compound; symmetry; case; functional; remark; surface energy γ [J/m^2]
BaMgH3F; Pnma; (110) surface; DFT-r2SCAN; -; 0.2
Pd₄AgHg₃(011) surface; Cmmm; -; DFT-r2SCAN; -; 1.0
HgZn₂Si₃As₆(012) surface; C2; -; DFT-r2SCAN; -; 0.7
ZnInGeAs₃(112) surface; Cm; -; r²SCAN+rVV10; -; 0.8
hexagonal tantalum disilicide(202̄1) surface; -; -; DFT-r2SCAN; -; 2.3
BaC₆(0001) surface; P6₃/mmc; -; r²SCAN+rVV10; -; 0.6
Ta₃MoNi₂(021) surface; Fmm2; nonmagnetic calculation; DFT-r2SCAN; -; 3.1
Ca₇Mg₁₆BeF₄₈(100) surface; Cm; -; DFT-r2SCAN; -; 0.7
Cu₃PaTe₄(100) surface; P4̄3m; -; r²SCAN+rVV10; -; 0.4
Hf₃Pt₃GaSn₂(130) surface; Imm2; -; DFT-r2SCAN; -; 1.8
RuB; P-6m2; (11-21) surface; DFT-r2SCAN; -; 2.8
TiCd3; P-6m2; (0001) surface; r²SCAN+rVV10; -; 1.0
SrCu₂Al₂(116) surface; I4/mmm; -; DFT-r2SCAN; -; 1.1
Ca2BeN2; Ibam; (100) surface; DFT-r2SCAN; -; 0.8
Be₄Si₃BC₃N(0001) surface; R3m; -; DFT-r2SCAN; -; 1.4
AgCd₂GaSe₂S₂(111̄) surface; Cm; -; r²SCAN+rVV10; -; 0.4
Pa₂GeSe(001) surface; I4₁/amd; -; r²SCAN+rVV10; -; 1.3
Fe₃Cd₂B(210) surface; P4₁32; -; DFT-r2SCAN; -; 1.1
Ni₃MnO₆(101̄4) surface; R3; -; DFT-r2SCAN; may be polar; 1.5
Na3TaO4; Pmn21; (120) surface; DFT-r2SCAN; -; 0.4
Sn12Ge4Si; Fd-3m; (311) surface; DFT-r2SCAN; -; 0.7
Zr₄W₃Re₅(102) surface; Amm2; -; DFT-r2SCAN; -; 3.1
BiIn3(BO3)4; R-3c; (10-14) surface; DFT-r2SCAN; -; 1.0
Sc₂TiTa₂N₅(011̄2) surface; R3̄m; -; DFT-r2SCAN; -; 2.0
BaSn₂Bi(022̄1) surface; R3̄m; -; r²SCAN+rVV10; -; 0.6
ordered InSb₀.₂₅As₀.₇₅(230) surface; Pmn2₁; -; DFT-r2SCAN; -; 0.5
Co₃Rh₄Ge(110) surface; I4/mmm; -; DFT-r2SCAN; -; 1.8
Ir₃Cu₃Ga₈(110) surface; Pm3̄m; -; DFT-r2SCAN; -; 0.8
Sc2WAl3; P4/mmm; (103) surface; DFT-r2SCAN; -; 1.6
Cr3Si-type Mo₃Os(210) surface; -; -; DFT-r2SCAN; -; 3.1
Cs₆Pb₅InBr₁₈(010) surface; P1̄; -; r²SCAN+rVV10; perhaps lowered by a distortion; 0.2
α-quartz-type gallium orthoarsenate(101̄1) surface; -; -; DFT-r2SCAN; -; 0.9